Simulation summary

oxygen interstitial (O_i) in a-InGaZnO4 quenched at a rate of 270 K/ps (at a site where it rests at charge 0 as a peroxide ion, with O bonded to Ga at 2.05 Å, and O bonded to Zn at 1.98 Å, In at 2.28 Å, In at 2.29 Å, Fermi level at the conduction band minimum, against ½O2) was studied in HSE06 (relaxed in HSE06) (remark: a learned potential made the glass; not checked against measurements, and a related check on crystals missed; one site in one model), where its charged-state formation energy (q = 0) equals 1.33 eV.
Within r²SCAN+rVV10, w-Al0.875Sc0.125N with a 180° domain wall on (11-20) (armchair polarity-inversion boundary, single sample of random alloy occupancy over 240 sites) is found to have a single-domain lattice constant a of 3.160 Å and a cell length c (monodomain) of 4.998 Å.
Within r2SCAN, an In atom (bonded to 6 O; 2.82 Å from the defect) at interstitial H (charge -1; as H on metal; nearest metals In at 1.8 Å, In at 2.1 Å, In at 2.8 Å, In at 2.8 Å and In at 2.8 Å) in In-Ga-Zn oxide (amorphous, 10:1:1 metal atomic ratio) (remark: not checked against measurements; a learned potential made the glass; usually not the lowest form at this charge; without the cell's charged background, about 0.2 eV higher per unit of positive charge; with the core hole its sign may differ) is found to have an initial-state In 1s core-level binding energy shift relative to the In average in the defect-free film of -0.61 eV and an initial-state In 1s core-level binding energy shift relative to the same atom in the defect-free structure of -0.06 eV.
Within HSE06, the titanium-carbon pair (Ti(Hf)–C(O)) in monoclinic HfO2 [P21/c, No. 14] (lowest formation energy configuration for each q) (remark: its two charges lie on unlike sites or axes; not checked against measurements) is found to have a defect level E(+2/-2) − E_v, hydrostatic strain with ΔV/V₀ = -1.5% of 3.227 eV, a defect level E(+2/-2) − E_v, hydrostatic strain with ΔV/V₀ = +1.5% of 3.183 eV, an ε(+2/-2) − E_VBM at -2% biaxial (001) strain of 3.282 eV, an ε(+2/-2) − E_VBM at +2% biaxial (001) strain of 3.177 eV, an ε(+2/-2) − E_VBM under [100] uniaxial stress at -1% strain of 3.221 eV and an ε(+2/-2) − E_VBM under [100] uniaxial stress at +1% strain of 3.175 eV.
A zirconium-on-silicon antisite in orthorhombic ZrSi2 [Cmcm, No. 63] (4c silicon site, first neighbor another silicon atom 2.60 Å away) was studied in r2SCAN, where its point-defect relaxation volume from a 216-site supercell calculation equals 12.6 Å^3, its minimum interatomic distance between the defect atom and Si equals 2.71 Å, its displacement of the Zr defect atom from its site center equals 0.12 Å and its Bader charge of the Zr defect atom equals 1.16 e.
A freestanding 1.2-nm-thick (110)-oriented thin film of cubic CoAl [Pm-3m, No. 221] (6-atomic-layer film with current flowing along [1-10] at 300 K) was studied in PBEsol (remark: not checked against measurements), where its ballistic conductance per unit width at E − E_F = -0.2 eV equals 8.27 G₀/nm, its ballistic conductance per unit width at E − E_F = -0.1 eV equals 7.72 G₀/nm, its ballistic conductance per unit width at E − E_F = +0.1 eV equals 6.90 G₀/nm and its ballistic conductance per unit width at E − E_F = +0.2 eV equals 8.63 G₀/nm.
Within HSE06 at r²SCAN's lattice, an interstitial hydrogen atom in alpha-quartz SiO2 [P3221, No. 154] (defect charge -1, C1 point symmetry) is found to have a H-Si bond distance at the defect site of 1.511 Å.
Within transition-state theory on r²SCAN+rVV10, the reaction Hf(NMe2)4 → C8H23HfN4* + H* (by C-H scission; Hf(NMe2)4 = tetrakis(dimethylamido)hafnium) at a full inhibitor layer of (dimethylamino)dimethyl(octyl)silane (bound by SiMe2(nOct)(NMe2) → SiC12H28N* + ½ H2; 1.3 per nm²) on bare Cu(111) surface (1.48 nm² supercell, gas pressure 10 Pa) (remark: not checked against measurements; an unconfirmed saddle; the inhibitors move aside, over an unknown barrier; with estimated vibrations) is found to have an E_a(from adsorbed state, 250 °C) in the Arrhenius rate law of 1.28 eV, a log10 of the attempt frequency for reaction from the adsorbed state in s⁻¹ at 250 °C of 9.9, a log10[k(250 °C)/s⁻¹] for the adsorbed precursor state reacting of -2.4, a log10(k_rev/s⁻¹) at 250 °C of 12.9 and a log10 γ (γ = reaction probability per collision) at 250 °C of -15.6.